Within r2SCAN+rVV10, Mo(CO)6 adsorbed on bare cubic TaN(100), distorted (coverage 0.65 per nm², intact) (remark: a lower magnetic state wasn't used; the thin slab distorts; the surface is metastable, as it has a lower form) is found to have a Q<sub>Bader</sub>(adsorbate), net of -2.55 e and a change in surface work function due to the adsorbate of 0.94 eV. O3 adsorbed on bare Ir(111) (coverage 0.98 per nm², intact) was studied in r2SCAN+rVV10 (remark: at best metastable, as a reacted form is lower in r2SCAN+rVV10), where its Q<sub>Bader</sub>(adsorbate), net equals -0.89 e and its change in surface work function due to the adsorbate equals 0.27 eV. Within rev-vdW-DF2, atomic O adsorbed on Al-terminated θ-CuAl2(001) is found to have an adsorbate net charge from Bader charge analysis of -1.77 e, a Δφ on adsorption at 1.46 nm² per adsorbate of -0.01 eV and a maximum harmonic vibrational wavenumber of the adsorbate of 463 cm^-1. the NH<sub>3</sub>/α-Al<sub>2</sub>O<sub>3</sub>(0001) adsorption system, fluorinated surface with 15.3 bridging fluorine atoms/nm² (adsorbed without dissociation, 0.73/nm²) was studied in r2SCAN+rVV10, where its Q<sub>Bader</sub>(adsorbate), net equals 0.03 e and its vacuum level shift upon adsorption equals -0.50 eV. CHCCHCH(C)O on Mo(111) was studied in rev-vdW-DF2 (remark: some starts fell apart, so it may be short-lived), where its adsorbate net charge from Bader charge analysis equals -2.71 e, its Δφ on adsorption at 1.2 nm² per adsorbate equals -0.06 eV and its maximum harmonic vibrational wavenumber of the adsorbate equals 2946 cm^-1. TaHCp2 adsorbed on Si-terminated TaSi2(10-12) was studied in rev-vdW-DF2, where its adsorbate net charge from Bader charge analysis equals 0.25 e, its Δφ on adsorption at 2.04 nm² per adsorbate equals -1.02 eV and its maximum harmonic vibrational wavenumber of the adsorbate equals 3163 cm^-1. CH<sub>2</sub>CHCH/MoSi<sub>2</sub>(10-11) (hexagonal phase, Si termination) was studied in rev-vdW-DF2, where its adsorbate net charge from Bader charge analysis equals -1.29 e, its Δφ on adsorption at 1.07 nm² per adsorbate equals -0.51 eV and its maximum harmonic vibrational wavenumber of the adsorbate equals 3012 cm^-1. MeCpH adsorbed on bare Cu(111) (adsorbed without dissociation, 1.14/nm²) was studied in r2SCAN+rVV10, where its Q<sub>Bader</sub>(adsorbate), net equals -0.04 e and its change in surface work function due to the adsorbate equals -1.32 eV. Within r2SCAN+rVV10, Sn(NMe2)4 adsorbed on amorphous SiO2 with 4.1 OH per nm² (adsorbed without dissociation, 0.69/nm²) (remark: one small patch, and a learned potential made the glass; the surface is metastable, as it has a lower form; at best metastable, as a reacted form is lower in r2SCAN+rVV10) is found to have a Q<sub>Bader</sub>(adsorbate), net of 0.24 e and a vacuum level shift upon adsorption of -0.88 eV. RuH(PF3)2 adsorbed on Ru(0001) was studied in rev-vdW-DF2 (remark: a bond is so stretched that an adsorbate may be little more than its pieces; a ligand is bound by another atom than usual; some starts fell apart, so it may be short-lived), where its adsorbate net charge from Bader charge analysis equals -0.34 e, its Δφ on adsorption at 1.02 nm² per adsorbate equals 0.12 eV and its maximum harmonic vibrational wavenumber of the adsorbate equals 1084 cm^-1. Within rev-vdW-DF2, CH<sub>3</sub>C(CH<sub>3</sub>)N/CoSi<sub>2</sub>(111) (Si-terminated) is found to have an adsorbate net charge from Bader charge analysis of -0.69 e, a Δφ on adsorption at 1.12 nm² per adsorbate of -1.00 eV and a maximum harmonic vibrational wavenumber of the adsorbate of 3032 cm^-1. SiH<sub>2</sub>I<sub>2</sub>/Si(111):CH<sub>3</sub>, with each top-layer Si bonded to a single CH<sub>3</sub> (adsorbed without dissociation, 0.87/nm²) was studied in r2SCAN+rVV10, where its Q<sub>Bader</sub>(adsorbate), net equals 0.02 e and its vacuum level shift upon adsorption equals -0.01 eV. AlCl3 adsorbed on the hydroxylated monoclinic ZrO2 (-111) surface (4.5 bridging OH/nm²) (not dissociated, surface concentration 0.75E14 cm-2) was studied in r2SCAN+rVV10 (remark: a bond of the surface opens), where its Q<sub>Bader</sub>(adsorbate), net equals 0.10 e and its vacuum level shift upon adsorption equals 1.15 eV. Within rev-vdW-DF2, Ti(CH3CH(CH2)CH3)F3 adsorbed on Al-terminated γ-TiAl(110) is found to have an adsorbate net charge from Bader charge analysis of -1.88 e, a Δφ on adsorption at 1.37 nm² per adsorbate of -0.20 eV and a maximum harmonic vibrational wavenumber of the adsorbate of 3032 cm^-1. SiPh(OMe)3 adsorbed on bare β-Mo2N(001) (adsorbed without dissociation, 0.69/nm²) was studied in r2SCAN+rVV10 (remark: the surface is metastable, as it has a lower form), where its Q<sub>Bader</sub>(adsorbate), net equals -1.24 e and its change in surface work function due to the adsorbate equals -0.85 eV. Within r2SCAN+rVV10, BCl3 adsorbed on hydroxylated rutile SnO2(110), with 4.7 terminal OH and 4.7 bridging OH per nm² (coverage 0.78 per nm², intact) is found to have a Q<sub>Bader</sub>(adsorbate), net of 0.03 e and a vacuum level shift upon adsorption of 0.94 eV.